DFT results

We ran DFT (r2SCAN) on Ba2InAl (space group Imm2) and found that its Ba 5p orbital occupancy per atom is 6.0, its normalized first moment of the occupied Ba 5p projected density of states about EF is -14.30 eV, its In 5s orbital occupancy per atom is 1.3, its normalized first moment of the occupied In 5s projected density of states about EF is -5.33 eV, its In 5p orbital occupancy per atom is 2.9 and its normalized first moment of the occupied In 5p projected density of states about EF is -1.53 eV.